DFT results

r2SCAN+D3(BJ)-ATM run on strontium gold bismuth oxide Sr2AuBiO6 (space group No. 12) (remark: doubtful: it includes the strain energy of another functional's geometry) finished: E_f = -1.78 eV atom⁻¹
r2SCAN meta-GGA run on Zr-Sn compound ZrSn6 (space group No. 225) finished: average volume per atom = 26.7 Å3/atom
PET-OMat-S (machine-learned potential) run on Hf-Ga-Zn compound HfGaZn (space group No. 74) finished: K0 = 112 GPa
r2SCAN meta-GGA run on Ba3SrHf2SeS7 (space group No. 1) finished: mean nearest-neighbor distance dNN(Se) = 2.531 angstrom
vdW-DF3-opt1 run on Mg3Zn2STe4 (space group Cm) (remark: doubtful: it includes the strain energy of another functional's geometry) finished: E_f = -0.79 eV atom⁻¹
DFT (PBEsol) run on Y-Pd-Al-Ga compound YPd2AlGa2 (space group No. 164), with the lattice vectors of YPd2ZnGa2 finished: ρ × λ parallel to the c axis = 13.09 10⁻¹⁶ Ω m²
r2SCAN meta-GGA run on Pt-Rh-Cu-Al compound Pt3RhCu2Al6 (space group No. 107), -2% (001) biaxial strain (remark: without LO-TO splitting) finished: highest-frequency Γ mode without LO–TO splitting = 339 cm⁻¹
HSE06+D3(BJ) run on Hf2ZrS2Se4 (space group No. 12), -3% biaxial strain parallel to (001), zero out-of-plane strain finished: calculated minimum vertical band gap = 0.891 eV, elastic strain energy = 15.57 meV atom⁻¹, average in-plane stress (σxx + σyy)/2 (tensile > 0) = -3.938 GPa
EAM (force field) run on Au-Ag compound AuAg2 (space group No. 12), -2.25% (001) biaxial strain (remark: without LO-TO splitting) finished: highest-frequency Γ mode without LO–TO splitting = 177 cm⁻¹
r2SCAN meta-GGA run on Ga4PSb3 (space group R3m), on the lattice of Ga4PAs3 finished: density of states within about 0.2 eV of the Fermi energy = 0.023 states/eV per atom
r2SCAN+SOC run on Ca-Zn-Ag-In compound CaZnAgIn (space group No. 216) finished: density of states within about 0.2 eV of the Fermi energy = 0.303 states/eV per atom, average Fermi velocity = 9.188 10⁵ m/s
HSEsol run on Ge2SSe2Te (space group P3m1) finished: calculated bandgap = 0.00 eV
DFT (PBEsol) run on gallium aluminum nitride GaAl2N3 (space group No. 36) finished: average volume per atom = 10.8 Å3/atom
r2SCAN meta-GGA run on fergusonite LaNbO4, +0.8% strain applied along the [001] axis finished: d_max from Nb to its first coordination shell = 1.897 angstrom, strain averaged over the two transverse directions = -0.171 %
DD-r2SCANH run on magnesium cadmium zinc sulfide MgCdZn2S4 (space group No. 111), +2% (001) biaxial strain finished: calculated minimum vertical band gap = 3.680 eV
MACE-MPA-0 (machine-learned potential) run on HgCd4STe4 (space group R3m), +0.8% biaxial strain in the (0001) plane finished: elastic strain energy = 0.907 meV atom⁻¹, average in-plane stress (σxx + σyy)/2 (tensile > 0) = 0.518 GPa